{"formula": "SiO2/4H-SiC (polar faces)", "case": "Si atom (bonded to 3 O at 1.62 to 1.65 Å; 1.4 Å from the defect's centre; 3.1 Å into the amorphous SiO2 from the interface at the C face (000-1) of 4H-SiC) at an O vacancy (charge 0; 3.8 Å into the amorphous SiO2 from the interface at the C face (000-1) of 4H-SiC) in a stack", "xc": "PBEsol ΔSCF on HSE06 geometries", "remark": "atoms' shifts narrowly missed their lab check; one small model of the interface; the frozen core made Si's shifts 12% too large in test molecules", "ΔEB(Si 2p) relative to the same atom in the defect-free system [eV]": -0.60, "Si 2p initial-state shift referenced to the same atom without the defect [eV]": 0.03, "final-state contribution to the Si 2p core-level shift relative to the same atom without the defect [eV]": -0.63}
{"formula": "H loss from CHCHCHCHCH* to give CHCHCCHCH* and H* on Si-terminated C49-TiSi2(021) (a axis shortest, b axis longest)", "xc": "r²SCAN+rVV10//rev-vdW-DF2", "remark": "not checked against measurements", "ΔEr (each adsorbed species calculated separately) [eV]": -1.05}
{"formula": "α-quartz GeO2", "sg": "P3121", "case": "Hf on Ge's site, with the pure elements as reservoirs", "xc": "HSE06", "remark": "a hybrid suits this metal reservoir poorly; not checked against measurements", "midgap formation energy [eV]": -4.56, "thermodynamically stable charge state at EF = E_VBM + Eg/2 [e]": 0.00, "formation energy E_f of the defect with charge 0 for a Fermi level at the top of the valence band [eV]": -4.56}
{"formula": "a-InGaZnO4 cooled at a rate of 270 × 10¹² K/s", "case": "Zn atom (neighbours O at 1.94, 1.95, 2.05, 2.18 and 2.36 Å; nearest metal Zn at 2.74 Å; 4.52 Å from the defect) at interstitial H (charge 0; as H on metal; nearest metals Zn at 1.7 Å, Zn at 1.7 Å, Zn at 2.6 Å, Zn at 2.7 Å and Zn at 3.0 Å)", "xc": "HSE06 on r²SCAN geometries", "remark": "a learned potential made the glass; this form is never the stable one in HSE06", "local s spin magnetization inside the PAW sphere [electrons]": -0.003, "on-site p spin magnetisation within the PAW radius [electrons]": 0.004, "d component of the site-projected spin magnetisation (PAW sphere) [electrons]": 0.012}
{"formula": "0.5 ML O(3-fold hollow)/Mo(110)-(2×1)", "case": "C atom (in C6H16NSi; bonded to H, N and 2 C; one of 2 alike) of reacted SiH3(NiPr2) (split into C6H16NSi (on O) and H (on Mo)), surface coverage 0.89 nm⁻²", "xc": "PBEsol ΔSCF on r²SCAN+rVV10 geometries", "remark": "its lab check passed, but had no case like this; other products may be lower; the hole is probably overscreened in this small cell", "C 1s binding energy (referenced to the Fermi level, calibrated to one measured line) [eV]": 285.88}
{"formula": "V_O in a-In-Ga-Zn-O (In:Ga:Zn = 1:3:6)", "case": "154-atom cell, configuration 5, Fermi energy at the conduction band edge, ½O2 reference", "xc": "r²SCAN", "remark": "a learned potential made the glass; not checked against measurements", "E_f at the most stable site (q = +2) [eV]": 2.25, "E_f at the most stable site (q = 0) [eV]": 2.83}
{"formula": "MnP-type NiSi with Ti substituted on Si sites at the (011) twin boundary", "case": "1 solute atom per 0.66 nm²", "xc": "PBEsol", "remark": "not checked against measurements", "change in Griffith work of interfacial separation per solute atom (Rice-Wang, negative if embrittling), solute at the energetically preferred site on either fracture surface [eV]": -0.26}
{"formula": "H2O adsorbed on bare monoclinic ZrO2(-111)", "case": "coverage 0.75 per nm², reacted: split into OH (on Zr) and H (on O), 1 O-H bond opened", "xc": "ωB97M-V//r²SCAN+rVV10", "remark": "other products may be lower", "adsorption energy with surface reaction, referenced to the gas-phase molecule (exothermic negative) [eV]": -1.55}
{"formula": "Ru(0001) slab with an ordered (2×2) overlayer of O adatoms in threefold hcp positions (¼ monolayer)", "case": "N atom (in C6H18N3Ti; bonded to 2 C and Ti; one of 2 alike) of the adsorbed product of the step Ti(NMe2)4 → Ti(NMe2)3* + NMe2*, surface coverage 0.99 nm⁻²", "xc": "r²SCAN ΔSCF on r²SCAN+rVV10 geometries", "remark": "not checked against measurements; the product may have lower forms; the hole is probably overscreened in this small cell", "N 1s BE shift vs. N bonded to 2 C and Ti in Ti(NMe2)4(g) (adsorbate-free surface WF added) [eV]": 0.09, "final-state (screening) part of the N 1s shift (relative to N bonded to 2 C and Ti in gaseous Ti(NMe2)4, after adding the adsorbate-free surface's work function) [eV]": -1.67}
{"formula": "Si(100)-(2×1), with one H on each dimer atom", "case": "O atom (in C3CoNO4; bonded to N, and to Si of the surface) of reacted Co(CO)3(NO) (inserted into a surface Si-Si bond), coverage 0.85 per nm²", "xc": "HSE06 ΔSCF on r²SCAN+rVV10 geometries", "remark": "not checked against measurements; other products may be lower; less sure, as electrons probably drifted into a level that the hole pulls down", "EB(O 1s) − EB(O 1s, O bonded to N in Co(CO)3(NO) gas) [eV]": -3.55}
{"formula": "SH on α-cristobalite SiO2(101) with 4.9 single silanols per nm²", "case": "adsorbed as the whole molecule, 0.61 per square nanometre", "xc": "HSE06-D3//r²SCAN+rVV10", "remark": "the same calculation in r2SCAN+rVV10 missed its lab check", "adsorption energy E_ads (negative = exothermic) [eV]": -0.44}
{"formula": "t-phase ZrO2 (P42/nmc) with 6.25% Y (cation-site basis) and 1.56% compensating O vacancies (O-site basis)", "case": "epitaxial constraint: polar phase (111), biaxial strain +1%, orientation of lowest energy for this phase, 1 SQS, Zr30Y2O63", "xc": "r²SCAN+rVV10", "CN_eff(Y)": 7.6, "mean bond length around Y [Å]": 2.321, "CN_eff(Zr)": 6.5, "mean bond length around Zr [Å]": 2.154, "CN_eff(O)": 3.3, "mean bond length around O [Å]": 2.162}
{"formula": "bare monoclinic HfO2(-111)", "case": "surface Hf atom (bonded to 7 O, and to F of the adsorbate; 1.5 Å below the adsorbate-free surface's top heavy atom) beside reacted F2 (split into 2 × F (on Hf)), coverage 0.76 per nm²", "xc": "PBEsol ΔSCF on r²SCAN+rVV10 geometries", "remark": "its lab check passed, but had no case like this; its calibration, in a metal, may not carry over; other products may be lower; less sure for a transition metal in a compound", "EB(Hf 4f7/2) (adsorbate-free surface E_vac = 0, calibrated to one experimental line) [eV]": 20.89}
{"formula": "TiO2(101) (anatase, clean surface)", "case": "ordered monolayer of the phosphonic acid C10H6F17O3P (R-PO(OH)2 → RPO3H* + H*, R = 1H,1H,2H,2H-perfluorodecyl, H* on a surface anion)", "xc": "rev-vdW-DF2", "remark": "this kind of calculation missed its lab check", "surface density that minimises the energy per adsorbed molecule (2.07, 2.58 and 3.45 compared) [molecules/nm²]": 2.58}
{"formula": "Be-substituted rocksalt MgO (2 Be_Mg per 16-f.u. cell)", "case": "one quasi-random cell, (001) film clamped to the lattice of NbN, space group P1, pseudocubic axes a ≤ b", "xc": "PBEsol", "remark": "the same calculation in r2SCAN+rVV10 missed its lab check; r2SCAN+rVV10 missed a lab check of how strain shifts anatase's soft mode", "frequency of the soft mode polarized along a [cm⁻¹]": 175, "ω_soft (E ∥ b) [cm⁻¹]": 148, "ω_soft (E ∥ c) [cm⁻¹]": 484, "soft-mode share of the a-axis lattice permittivity": 0.13, "soft-mode fraction of the ionic dielectric tensor component ε_ion,bb": 0.20, "soft-mode share of the c-axis lattice permittivity": 0.13}
{"formula": "elementary step star-C4(ads) → CCC(ads) + C(ads) on the Al termination of RuAl(100)", "case": "star-C4: three bare carbon atoms around a fourth", "xc": "rev-vdW-DF2", "remark": "not checked against measurements", "ΔEr (each adsorbed species calculated separately) [eV]": -1.18}